Computed values

Crystal & Symmetry & System & Method & Mean outward displacement of first-shell atoms from the defect site [angstrom] & Largest displacement magnitude among host-lattice atoms [angstrom] \\
\hline
spinel Cr$_2$CdS$_4$ & - & neutral v$_\text{S}$ defect, supercell of 28 atoms & DFT-r2SCAN & -0.226 & 0.950 \\
trigonal ordered MoS$_{0.5}$Se$_{1.5}$ & P3m1 & neutral v$_\text{Mo}$ defect (next to 3 S and 3 Se), supercell of 24 atoms & PBE+D3(BJ) & -0.030 & 0.112 \\
tetragonal Ti$_2$CN & P4/mmm & neutral v$_\text{N}$ defect, (001)-oriented, in-plane biaxial strain of +1%, supercell size 32 atoms & DFT-PBEsol & 0.109 & 0.109 \\
VTaC2 & R-3m & neutral Ta vacancy, 28-atom cell & DFT-PBE & 0.006 & 0.150 \\
monoclinic Ga$_2$RbCsS$_4$ & C2 & neutral Rb$_\text{Cs}$ defect, supercell of 32 atoms & DFT-PBE & -0.043 & 0.106 \\
rhombohedral HfCaAs$_2$ & R$\bar{3}$m & neutral v$_\text{Ca}$ defect, in-plane biaxial strain of -0.5%, (0001) orientation (pseudocubic {111}), 28-atom simulation cell & DFT-PBEsol & -0.053 & 0.082 \\
tetragonal ZnTe & I$\bar{4}$m2 & neutral v$_\text{Zn}$ defect, (001)-oriented, in-plane biaxial strain of +1.6%, supercell size 32 atoms & DFT-PBEsol & -0.176 & 0.179 \\
delafossite CuScO2 & R-3m & neutral Sc vacancy, 28-atom cell & DFT-PBEsol & 0.264 & 0.320 \\